Calculated properties

According to r²SCAN, Mg2V2O7 (space group C2/m) has an average electron effective mass of 3.10 m_0.

At the r²SCAN+rVV10 level, Tl2IrBr2F4 (space group C2/m) shows an average electron effective mass of 15.00 m_0.

According to r²SCAN+rVV10, Rb₃TlS₃ (space group C2/m) has an average electron effective mass of 0.41 m_0.

At the r²SCAN+U level, ZnMn₂GeO₆ (space group R3) shows an average electron effective mass of 1.90 m_0.

According to r²SCAN, Na₆HgCl₈ (space group Fm3̄m) has an average electron effective mass of 0.69 m_0.

According to r²SCAN, Ac₂MgSnO₆ (space group P2₁/c) has an average electron effective mass of 0.41 m_0.

According to r²SCAN+rVV10, C₆H₈N₂O₄S (space group P2₁/m) has an average electron effective mass of 4.00 m_0.

At the r²SCAN+U level, KNiAsO4·H2O (space group Pmn21) shows an average electron effective mass of 0.48 m_0.

According to r²SCAN, KPdF₅ (space group C2/c) has an average electron effective mass of 2.60 m_0.

At the r²SCAN+rVV10 level, RuBr₂Cl₂ (space group Cmmm) shows an average electron effective mass of 2.20 m_0.

At the r²SCAN level, X2 phase Y₂SiO₅ shows an average electron effective mass of 0.64 m_0.

According to r²SCAN+U, VO2 (space group C2/c) has an average electron effective mass of 1.70 m_0.

At the r²SCAN+rVV10 level, La2AsN (space group P2/c) shows an average electron effective mass of 0.57 m_0.

At the r²SCAN+U level, Co₂FeSnO₆ (space group R3) shows an average electron effective mass of 7.30 m_0.

At the r²SCAN+rVV10 level, Tl₂ZrBr₄Cl₂ (space group C2/m) shows an average electron effective mass of 1.60 m_0.

According to r²SCAN+rVV10, Na₃Ag₃CdBr₈ (space group R3̄m) has an average electron effective mass of 0.32 m_0.

According to r²SCAN, ordered Mg₀.₅Cd₀.₅PuO₄ (space group Cmmm) has an average electron effective mass of 4.90 m_0.

According to r²SCAN+U, NiMoO₄ (space group Cmcm) has an average electron effective mass of 7.60 m_0.

At the r²SCAN+U level, Ac3Ga2CrO9 (space group P-3m1) shows an average electron effective mass of 0.99 m_0.

According to r²SCAN, SmHoY₂N₄ (space group P2/m) has an average electron effective mass of 0.20 m_0.

At the r²SCAN level, AgTi2(AsO4)3 (space group R-3c) shows an average electron effective mass of 4.80 m_0.

At the r²SCAN level, Au₇P₁₀I (space group P3̄1m) shows an average electron effective mass of 0.43 m_0.

According to r²SCAN+rVV10, C₇H₆N₂O₈ (space group C2) has an average electron effective mass of 6.40 m_0.

At the r²SCAN+rVV10 level, NaAg₃ZrTe₄ (space group P4̄3m) shows an average electron effective mass of 1.30 m_0.